Compound & Case & Method & Remark & log10 k$_f$(200 °C) in s⁻¹ & log10 k$_f$(300 °C) in s⁻¹ & log10 k$_f$(400 °C) in s⁻¹ \\
\hline
the reaction Ru(cymene)(chd)* → Ru(cyclo[CH2CHCHCHCHCH])(cymene)* + H* on Ru(0001) precovered with 0.6 cymene per nm² & 1.59 nm² cell, chd: 1,3-cyclohexadiene, cymene: p-cymene & harmonic transition-state theory on optB88-vdW//rev-vdW-DF2 & the same calculation in rev-vdW-DF2 missed its lab check on clean surfaces' barriers; may be too fast, as any rise to the separated fragments isn't counted & 7.0 & 8.1 & 8.8 \\
elementary step Mo(C$_2$H$_4$)Br$_3$* + * → MoBr$_3$* + C$_2$H$_4$* on Mo(110) & - & harmonic transition-state theory on r2SCAN+rVV10//rev-vdW-DF2 & the same calculation in rev-vdW-DF2 missed its lab check on barriers; a lower path, on which other bonds change too, may exist; a reactant or product has no intact minimum; further bonds break past the saddle & 3.1 & 4.8 & 5.9 \\